Simulation summary

Compound; Space group; Case; Method; Remark; Result
Ag3 Au3 Sn2; Pm, monoclinic; -; PET-OMat-S (machine-learned potential); without LO-TO splitting; highest Γ-point phonon frequency 136 cm-1
O6 Ru1 Sr2 Ta1; P4/mmm, tetragonal; -; DFT-PBEsol; -; "density of states within about 0.2 eV of the Fermi energy 0.278 states/eV per atom; near-EF spin polarization -31.21 %; maximum atom-resolved spin moment 0.754 μB"
ordered Mg0.5Zn0.5VF5; C2, monoclinic; -; SevenNet-0 (machine-learned potential); -; atomic volume 13.2 A^3/atom
ordered AlP0.5As0.5; P3m1, trigonal; -0.8% strain applied along the [0001] axis; DFT-PBE; -; calculated Eg 1.68 eV